crystal  system  theory  remark  result
Ir(acac)3 adsorbed on Ir(111) precovered with 3.7 NH per nm²  1.61 nm² cell, acac: acetylacetonate  rev-vdW-DF2  the layer has a lower arrangement that the search missed; the search may have missed a lower arrangement of the layer  net charge of the adsorbed species by Bader analysis -0.68 e; ΔΦ_ads -0.98 eV
SiH2Cl2/fluorinated anatase-TiO2(001), 4.7 nm⁻² terminal F  undissociated, 0.78 molecules/nm²  r²SCAN+rVV10  partly dissociated, with a bond stretched by over 18%; the real surface's reconstruction is left out; at best metastable, as a reacted form is lower in r2SCAN+rVV10  net charge of the adsorbed species by Bader partitioning 0.27 e; vacuum level shift ΔE_vac due to adsorption -0.11 eV
Mo((CH3)3CN)2(N(CH3)2)2 adsorbed on Mo(321) precovered with 9.0 NH per nm²  periodic surface cell of 1.67 square nanometres  rev-vdW-DF2  the layer rearranges into a higher form than its reference, and a lower one may exist; it may split as it lands; the search may have missed a lower arrangement of the layer  net charge of the adsorbed species by Bader analysis -0.40 e; ΔΦ_ads -0.33 eV; largest harmonic frequency of the adsorbed species 3043 cm^-1
Al(CH3CH(CH2)CH3)3Br on an Al-terminated D0₂₃-ZrAl3(110) slab  -  rev-vdW-DF2  -  net charge of the adsorbed species by Bader analysis -0.95 e; work function shift on adsorption at 1 adsorbate per 2.45 nm² 0.12 eV; largest harmonic frequency of the adsorbed species 3015 cm^-1
SiMe3(NMe2) adsorbed on hydroxylated α-Al2O3(1-102), with 4.1 terminal OH and 4.1 bridging OH per nm²  undissociated, 0.82 molecules/nm²  r²SCAN+rVV10  -  net charge of the adsorbed species by Bader partitioning 0.04 e; vacuum level shift ΔE_vac due to adsorption -0.20 eV
atomic I adsorbed on Al/Ir-terminated IrAl(110) precovered with 4.9 I per nm²  1.02 nm² cell  rev-vdW-DF2  -  net charge of the adsorbed species by Bader analysis -0.38 e; ΔΦ_ads 0.18 eV; largest harmonic frequency of the adsorbed species 117 cm^-1
atomic I adsorbed on Co/Si-terminated CoSi(100) precovered with 1.9 (EtCp) per nm²  1.56 nm² cell  rev-vdW-DF2  -  net charge of the adsorbed species by Bader analysis -0.41 e; ΔΦ_ads 0.28 eV; largest harmonic frequency of the adsorbed species 112 cm^-1
RhCl(CO)2 adsorbed on Rh(111) precovered with 11.9 Al per nm²  1.01 nm² cell  rev-vdW-DF2  a bond is so stretched that an adsorbate may be little more than its pieces; an adsorbed state may be short-lived; it may split as it lands; the search may have missed a lower arrangement of the layer  net charge of the adsorbed species by Bader analysis -2.22 e; ΔΦ_ads 0.39 eV; largest harmonic frequency of the adsorbed species 2007 cm^-1
HBr adsorbed on hydroxylated monoclinic ZrO2(-111), with 2.3 terminal OH, 2.3 bridging OH and 2.3 H2O per nm²  coverage 0.75 per nm², intact  r²SCAN+rVV10  at best metastable, as a reacted form is lower in r2SCAN+rVV10  net charge of the adsorbed species by Bader partitioning 0.04 e; vacuum level shift ΔE_vac due to adsorption -0.23 eV
CH2CH2OH(ads) on CH2CHCHCH2-precovered Ru(0001) with a CH2CHCHCH2 areal density of 2.0 × 10^14 cm⁻²  periodic surface cell of 1.02 square nanometres  rev-vdW-DF2  -  net charge of the adsorbed species by Bader analysis -0.33 e; ΔΦ_ads -0.31 eV; largest harmonic frequency of the adsorbed species 3335 cm^-1
AlMe2(OiPr) adsorbed on GaN(0001), with OH on three in four of the top Ga atoms and H2O on the rest  undissociated, 0.95 molecules/nm²  r²SCAN+rVV10  the slab has an unscreened polarization field; the surface is metastable, as it has a lower form; at best metastable, as a reacted form is lower in r2SCAN+rVV10  net charge of the adsorbed species by Bader partitioning 0.17 e; vacuum level shift ΔE_vac due to adsorption -0.14 eV
SiH2I2 on Si-terminated NiSi2(111) with 5.2 preadsorbed CH2CHCH2 per nm²  periodic surface cell of 1.15 square nanometres  rev-vdW-DF2  the surface itself rearranges; the layer has a lower arrangement that the search missed; the search may have missed a lower arrangement of the layer  net charge of the adsorbed species by Bader analysis 0.04 e; ΔΦ_ads -0.02 eV; largest harmonic frequency of the adsorbed species 2193 cm^-1
MoCl5/hydroxylated β-Ga2O3(010) with terminal and bridging OH coverages of 5.8 and 5.8 nm⁻² respectively  undissociated, 0.73 molecules/nm²  r²SCAN+rVV10  at best metastable, as a reacted form is lower in r2SCAN+rVV10; a bond of the surface opens  net charge of the adsorbed species by Bader partitioning -0.51 e; vacuum level shift ΔE_vac due to adsorption 0.94 eV; absolute net spin population of the adsorbate from Hirshfeld analysis 1.02 μB
H2 adsorbed on Si-terminated tetragonal WSi2(112) precovered with 9.6 Cl per nm²  1.24 nm² cell  rev-vdW-DF2  a stray imaginary mode, so a lower structure may lie near; the surface itself rearranges; the layer rearranges into a lower form than its reference; the search may have missed a lower arrangement of the layer; may include a further rebuilding of the surface  net charge of the adsorbed species by Bader analysis 0.00 e; ΔΦ_ads 0.00 eV; largest harmonic frequency of the adsorbed species 4297 cm^-1
SiI2 adsorbed on Ru/Si-terminated CsCl-type RuSi(110) precovered with 10.3 Si per nm²  0.97 nm² cell  rev-vdW-DF2  -  net charge of the adsorbed species by Bader analysis -0.07 e; ΔΦ_ads 0.06 eV; largest harmonic frequency of the adsorbed species 368 cm^-1
CO adsorbed on Si-terminated NbSi2(10-12) precovered with 11.7 O per nm²  1.53 nm² cell  rev-vdW-DF2  the surface itself rearranges; the layer rearranges into a higher form than its reference, and a lower one may exist; the layer has a lower arrangement that the search missed; may include a further rebuilding of the surface  net charge of the adsorbed species by Bader analysis -0.41 e; ΔΦ_ads 0.19 eV; largest harmonic frequency of the adsorbed species 1918 cm^-1